formula, symmetry, method, isochoric specific heat at 298 K [J/(g K)]
AuAl5Te8, P-42m, r²SCAN+rVV10, 0.241
Y2O2(SO4), C2/c, r2SCAN, 0.510
Sr2NbWN5, Cmc21, r2SCAN, 0.328
AgCd2InSe4, I-42m, r²SCAN+rVV10, 0.252
RbTlO2, R-3m, r2SCAN, 0.278
Sb4Se3S3, P21/m, r²SCAN+rVV10, 0.289
AgAsF6, R-3, r2SCAN, 0.535
Ba2AgScO4, P4/mmm, r2SCAN, 0.348
Er2SiO5, P21/c, r2SCAN, 0.325
Ruddlesden-Popper Ba2ZrO4, I4/mmm, r2SCAN, 0.349
ZnScAlS4, Imma, r2SCAN, 0.583
BaZnMnSe3, Cmcm, r²SCAN+rVV10, 0.292
CaV2(PO4)3, C2, r²SCAN+U, 0.690
Mg14ZnNiO16, Pmmm, r²SCAN+U, 0.826
CaIn2P2, R-3m, r²SCAN+rVV10, 0.348
Ag2GeF6, P21/c, r2SCAN, 0.471